DFT results

Crystal  Case  Theory  Remark  ¹⁷⁷Hf isotropic hyperfine parameter a_iso [MHz]  ¹⁷⁷Hf anisotropic hyperfine parameter b (A∥ = a + 2b) [MHz]
m-hafnium dioxide  Lu–W complex (Lu_Hf–W_Hf), charge -1, spin 1, about C1 symmetry, nucleus: Hf with 7 O at 2.04 to 2.24 Å, 3.4 Å from the atom with the most spin  r2SCAN on HSE06 geometries  hardly checked against measurements for such a metal; the isotropic part lacks core polarization  5.21  0.16